LDA predicts that Y3ScAl4 (Im-3m) (remark: doubtful: it includes the strain energy of another functional's geometry) has a mixing energy relative to YAl and ScAl in the Pm3̄m structure of 26.89 meV/atom.